* pseudomorphic Al on Re(0001): rev-vdW-DF2 (remark: the same calculation in r2SCAN+rVV10 missed its lab check on wetting) energy change per atom on transferring metal from its unstrained bulk to monolayer 1 (negative when it wets) -0.92 eV, layer-resolved formation energy per atom, ML 2, relative to unstrained bulk metal -0.13 eV, layer-resolved formation energy per atom, ML 3, relative to unstrained bulk metal 0.06 eV, formation energy of the first monolayer per unit area, from the bulk metal and the bare substrate -2.23 J m⁻², Eb(1 ML) = (E_slab + N E_atom − EML/slab)/N 4.27 eV, energy of the substrate-capped first monolayer relative to the uncapped overlayer, per film atom 0.85 eV
* coherent epitaxial Au film on Hf(0001): rev-vdW-DF2 (remark: the same calculation in r2SCAN+rVV10 missed its lab check on wetting) energy change per atom on transferring metal from its unstrained bulk to monolayer 1 (negative when it wets) -0.97 eV, layer-resolved formation energy per atom, ML 2, relative to unstrained bulk metal 0.06 eV, layer-resolved formation energy per atom, ML 3, relative to unstrained bulk metal 0.20 eV, formation energy of the first monolayer per unit area, from the bulk metal and the bare substrate -1.77 J m⁻², Eb(1 ML) = (E_slab + N E_atom − EML/slab)/N 4.34 eV, energy of the substrate-capped first monolayer relative to the uncapped overlayer, per film atom 0.61 eV
* pseudomorphic Pd on Nb(110): DFT (PBEsol) (remark: the same calculation in r2SCAN+rVV10 missed its lab check on wetting) energy change per atom on transferring metal from its unstrained bulk to monolayer 1 (negative when it wets) -0.91 eV, layer-resolved formation energy per atom, ML 2, relative to unstrained bulk metal 0.31 eV, layer-resolved formation energy per atom, ML 3, relative to unstrained bulk metal 0.18 eV, formation energy of the first monolayer per unit area, from the bulk metal and the bare substrate -1.92 J m⁻², Eb(1 ML) = (E_slab + N E_atom − EML/slab)/N 5.35 eV, energy of the substrate-capped first monolayer relative to the uncapped overlayer, per film atom 0.71 eV
* coherent epitaxial Pd film on Al(110): RPBE (remark: the same calculation in r2SCAN+rVV10 missed its lab check on wetting; this method wrongly makes the bulk metal magnetic) energy change per atom on transferring metal from its unstrained bulk to monolayer 1 (negative when it wets) -1.43 eV, layer-resolved formation energy per atom, ML 2, relative to unstrained bulk metal -0.05 eV, layer-resolved formation energy per atom, ML 3, relative to unstrained bulk metal 0.06 eV, formation energy of the first monolayer per unit area, from the bulk metal and the bare substrate -1.96 J m⁻²